compound & symmetry & system & theory & remark & result \\
\hline
α-germanium & - & point defect Au_Ge & r2SCAN with HSE06 band edges & an unsure finite-size correction; unreliable, as a larger cell changes the relaxation energy greatly; this method missed its lab check on levels & ⟨ħω⟩ (e⁻ capture, initial q = 0) 22 meV \\
Σ9 (221)[1-10] symmetric tilt grain boundary in fluorite NiSi2 & - & - & DFT (PBEsol) & not checked against measurements & interfacial work of separation 1.84 J m-2 \\
low-density a-InGaZnO4 (ρ = 4.75 g/cm³) & - & nearest metal to an H on metal at an O vacancy holding two H (charge 0) & DFT (r2SCAN) & such values missed their lab check; a learned potential made the glass & ⁷¹Ga QCC magnitude (C_Q), max. of 6 sites where the metal is Ga 37.7 MHz; 1σ spread in the absolute ⁷¹Ga quadrupole coupling constant C_Q across 6 sites where the atom is Ga 9.6 MHz \\
the gas-phase ion-pair formation e⁻ + GaCl(OH)2 → GaCl(OH)⁺ + OH⁻ + e⁻ & - & - & r2SCAN-D4//ωB97X-D3(BJ) & not checked against measurements & thermochemical threshold at 0 K 10.61 eV \\
self-trapped holes (a peroxide at charge +2) in amorphous In-Ga oxide (In:Ga = 1:2) & - & on atoms within a few Å of an O site at the top of the valence band, originally bonded to Ga at 1.85 Å, Ga at 1.89 Å, Ga at 1.92 Å & DD-PBE0 & a learned potential made the glass; not checked against measurements, and a related check on crystals missed; a single hole may be bound too weakly; one site in one model & correlation energy U -0.87 eV \\
β-trisilicon tetranitride & - & point defect H_i, charge +1, C3 symmetry, atom: the defect's H, with 1 N as neighbours & DFT (r2SCAN) & - & largest principal self-force constant with all other atoms frozen 20.4 eV/Å²; on-site IFC (intermediate axis, other atoms fixed) 6.78 eV/Å²; on-site IFC (softest axis, other atoms fixed) 6.74 eV/Å²; decrease in harmonic zero-point energy on replacing hydrogen with deuterium 90 meV \\
pseudomorphic W on O-terminated TiN(111) (1 ML O at the next N positions) & - & - & r2SCAN+rVV10 & this method missed its lab check on wetting; an idealized termination & layer 1 addition energy per atom, relative to the equilibrium bulk metal (negative: wets) 2.67 eV; incremental formation energy per atom of layer 2 vs. unstrained bulk metal -0.01 eV; incremental formation energy per atom of layer 3 vs. unstrained bulk metal 0.72 eV; change in surface free energy from the first ML at 0 K, with the metal chemical potential set to the bulk metal 5.54 J m-2; per-atom atomization energy of the first adsorbed monolayer, to free atoms and the bare substrate 5.68 eV \\
vapor-phase conversion of Ir(acac)(CO)2 into IrH(CH3O)(acac)(CO)2 by oxidative addition of CH3OH & - & acac: acetylacetonate & ωB97X-D3(BJ) & - & partial charge on the product's iridium atom (Hirshfeld scheme) 0.29 e \\
otherwise hydrogen-terminated Si(001) 2x1 surface & - & reaction SiH2Cl2(g) → SiH2Cl* + Cl* (dissociative adsorption; SiH2Cl goes to the Sn atom and Cl to the Si atom) at the two atoms of one dimer (bare Si and bare Sn), 2.36 nm² cell & r2SCAN+rVV10 & this method missed its lab check on barriers; a barrierless path may exist & activation barrier relative to the adsorbed state 0.37 eV; ETS relative to separated reactants -0.06 eV; reverse barrier 1.75 eV; overall reaction barrier, maximum energy rise from any state to a subsequent state 0.37 eV \\
isolated neutral I–Tl atom pair & - & lowest electronic state found, head-on collision, by centre-of-mass energy & scalar-relativistic MP2 & not checked against measurements; lacks spin-orbit coupling, which matters here & distance of closest approach at 1 eV 2.105 angstrom; distance of closest approach at 3 eV 2.020 angstrom; distance of closest approach at 10 eV 1.836 angstrom; distance of closest approach at 30 eV 1.597 angstrom; distance of closest approach at 100 eV 1.305 angstrom \\
parallel bilayer of CdI2-type PbCl2 on InSe in AbbA AbC stacking & - & sites lettered from the bottom, anions in capitals, strained to a common lattice & DFT (LDA) & not checked against measurements & total energy with respect to AbbA BcA stacking 61.84 meV per unit cell; perpendicular distance between facing atomic planes of neighbouring layers 3.597 angstrom; electrostatic potential of the top vacuum region relative to the bottom one 30.5 mV \\
a-HfO2 with a surface OH coverage of 6.7 per nm² & - & reaction [C2H2N3]* + Hf(NMe2)4 → NMe2* + [C2H2N3]Hf(NMe2)3* (Hf(NMe2)4 = tetrakis(dimethylamido)hafnium) at a full inhibitor layer of 1,2,4-triazole (bound by triazole + OH* → C2H2N3* + H2O; 4.2 per nm²), less one molecule per cell,, 1.19 nm² cell & ωB97M-V//r2SCAN+rVV10 & not checked against measurements; from a constrained structure, not a true saddle; one patch of a glass that a learned potential made & ETS relative to the separated reactants -0.11 eV; activation energy from the adsorbed state 1.23 eV \\
gas-phase reaction ZnH(NH2) → Zn + NH3 & - & - & ωB97M(2)//PBE0-D3(BJ) & not checked against measurements & heat of reaction at 298 K (ΔH, negative if exothermic) 6.0 kJ/mol \\
monoclinic (P21/c) ZrO2 with Ge on 3.12% of the cation sites and uncompensated vacancies on 3.12% of the O sites & - & stress-free, one quasi-random Zr31GeO62 cell & r2SCAN+rVV10 & - & average transverse effective charge Z*T of Ge 1.48 e; average transverse effective charge Z*T of Zr 5.29 e; average transverse effective charge Z*T of O -2.67 e \\
monoclinic (P21/c) Hf0.5Zr0.5O2 with Ge on 6.25% of the cation sites & - & clamped to the polar phase's (111) plane at -2% biaxial strain, in its own lowest orientation, one quasi-random Hf15Zr15Ge2O64 cell & DFT (r2SCAN) & not checked against measurements; the monoclinic phase is strongly distorted & shortest cell edge in the pseudocubic setting 5.048 angstrom; intermediate pseudocubic lattice parameter 5.151 angstrom; longest cell edge in the pseudocubic setting 5.368 angstrom \\
SiO2/Si(110) interface & - & Si dangling bond (backed by three Si, a centre of the Pb family) with added F near the interface, 0.8 Å into the Si from interface 2 & HISS & one site in one model; the site was built around H, so may be tight; a lower structure may be missing; not checked against measurements & binding energy of F relative to a free F atom (positive if bound), charge state 0 before and after binding 5.46 eV; binding energy relative to an isolated F atom with the Fermi level at the Si valence band maximum (positive = bound) 5.22 eV; dissociation energy to release a free F atom with the Fermi level at midgap of Si (positive if bound) 5.46 eV; F binding energy with respect to the isolated atom, Fermi energy at the conduction-band edge of Si (positive if binding is favourable) 5.46 eV \\
amorphous Ga2O3 & - & O atom (neighbours Ga at 1.80 Å (which has 4 O), Ga at 1.89 Å (4 O), Ga at 2.22 Å (4 O); 2.21 Å from the defect) at an O vacancy (charge +1; the missing O was bonded to 3 Ga; nearest metals Ga at 1.5 Å, Ga at 1.8 Å, Ga at 2.3 Å, Ga at 3.2 Å and Ga at 3.3 Å) & HSE06 on r2SCAN geometries & not checked against measurements; a learned potential made the glass; this form is never the stable one in HSE06 & ¹⁷O a_iso -54.8 MHz; ¹⁷O HFC tensor principal value of least magnitude -43.3 MHz; oxygen-17 principal hyperfine parameter A of intermediate magnitude -43.7 MHz; largest-magnitude principal value of the ¹⁷O hyperfine tensor -77.3 MHz \\
amorphous In-Ga-Zn oxide (In:Ga:Zn = 1:2:1) & - & O atom (bonded to 1 In and 2 Ga; 3.85 Å from the defect) at interstitial H (charge -1; as a hydroxyl; nearest metals Ga at 2.3 Å, In at 2.4 Å, Ga at 2.6 Å, Zn at 2.6 Å and In at 2.6 Å) & HSE06 on r2SCAN geometries & such values missed their lab check; a learned potential made the glass; metals trap two of the electrons, and in HSE06 such forms are almost never as stable as charge +1; includes a lasting rearrangement of the glass; the sign means little, as η is near 1 & ¹⁷O quadrupole coupling C_Q (eQV_zz/h) -5.28 MHz \\
bond scission of adsorbed Mo(PF3)4 that gives Mo(PF3)3* and PF3* on the Si-terminated (110) surface of Mo3Si & - & - & harmonic transition-state theory on RPBE//rev-vdW-DF2 & - & log10(kf/s⁻¹) at 200 °C 6.7; log10(kf/s⁻¹) at 300 °C 8.1; log10(kf/s⁻¹) at 400 °C 9.0; lg(k_rev/s⁻¹) at 300 °C, site-normalised, unit coverages -2.6 \\
diamond cubic elemental silicon & No. 227 & point defect Co_Si, charge -1, spin 1, about Cs symmetry, nucleus: Co with 4 Si at 2.31 to 2.33 Å, part of the defect and with the most spin & DD-PBE0 on HSE06 geometries & not checked against measurements & ⁵⁹Co NQCC 55.7 MHz \\
first transition state in the aqueous cleavage of the Si-N bond of Si(OH)3-NH2 (a cluster model of silicon nitride) by water (helped by F⁻) & - & 3 further explicit waters, etchant at 1 mol/L, associative path; at this point: Si-O forms & ωB97M-V/SMD//B3LYP-D4 & - & Wiberg bond index (WBI) for the Si-N bond to the departing group 0.45; IAO partial charge of the central Si 1.83 e; intrinsic atomic orbital (IAO) charge of the departing nitrogen -0.77 e; Si-O Wiberg bond order (forming bond) 0.26 \\
amorphous InGaO_x (In/Ga = 3/1) & - & O atom (bonded to 2 In and 1 Ga; 2.62 Å from the defect) at interstitial H (charge +1; as a hydroxyl; nearest metals In at 2.5 Å, In at 2.7 Å, In at 2.7 Å, In at 2.9 Å and In at 3.2 Å) & DFT (r2SCAN) & not checked against measurements; a learned potential made the glass; without the cell's charged background, about 0.2 eV higher per unit of positive charge; with the core hole its sign may differ & initial-state chemical shift of the O 1s binding energy from its mean in the defect-free film 0.18 eV; ΔEB(O 1s, initial state) with respect to the same site in the defect-free cell -0.03 eV \\
SnS-type GeS monolayer & - & at -2% strain along the zigzag axis with the other axis held, in a form with the polar displacement turned along the zigzag axis, on the polar form's lattice & DFT (LDA) & not checked against measurements & E − E_polar 81.93 meV per 4-atom cell \\
low quartz (silicon(IV) oxide) & - & B_Si–Ge_Si complex, charge +1, spin 1, about C1 symmetry, nucleus: O with 1 B at 1.43 Å and 1 Ge at 1.79 Å, 2.49 Å from the atom with the most spin & PBEsol on HSE06 geometries & HSE06, which gave the structure, may spread the hole too far & a_iso(¹⁷O) -17.1 MHz; axial component of the ¹⁷O hyperfine tensor, (A∥ − A_iso)/2 -27.2 MHz; nuclear quadrupole coupling constant of ¹⁷O 6.11 MHz; N↑ − N↓ in the atom's Voronoi cell 0.380 electrons \\